Calculated properties

InMoN$_2$ [R-3m, #166] was studied in vdW-DF-cx (remark: doubtful: it includes the strain energy of another functional's geometry), where its formation energy from the elements equals -0.2 eV atom⁻¹.

Ta$_2$Cd [Fmmm, #69] was studied in SG4, where its electronic DOS in a window of about ±0.2 eV centered on the Fermi energy equals 0.708 states/eV per atom, its average v$_F$ equals 4.430 10⁵ m/s, its Hill shear modulus equals 66.42 GPa, its modulus of elasticity (Hill average) equals 174.8 GPa, its ν$_{VRH}$ equals 0.316 and its polycrystalline longitudinal sound velocity equals 4.153 km/s.

Ta$_2$Fe$_3$Al [P4/mmm, #123] was studied in DFT-PBEsol, where its electronic DOS in a window of about ±0.2 eV centered on the Fermi energy equals 0.689 states/eV per atom, its electron spin polarization in an energy window around E$_F$ equals 64.07 % and its largest on-site spin moment equals 0.986 μB.

CdIr2Ga2 [P4/mbm] (on the lattice of MgIr2Ga2) was studied in rMS-RPBEl, where its electronic DOS in a window of about ±0.2 eV centered on the Fermi energy equals 0.251 states/eV per atom.

Mg$_2$ScZn [I4/mmm, #139] was studied in DFT-HSE06, where its electronic DOS in a window of about ±0.2 eV centered on the Fermi energy equals 0.302 states/eV per atom.

V10Os [C2/m] was studied in DFT-PBEsol, where its V/N equals 13 Å³/atom.

RbAlAsH [P63mc] (on the lattice of RbAlPH) was studied in revTPSS, where its CBM effective mass equals 0.42 m0.

Within DFT-r2SCAN, Ti$_3$Ag$_3$Pt$_2$ [R-3m, #166] is found to have a unit-cell parameter a of 5.680 angstrom, a unit-cell parameter c of 13.97 angstrom, a crystal density of 10.95 g cm⁻³ and a mean nearest-neighbor separation of 2.840 angstrom.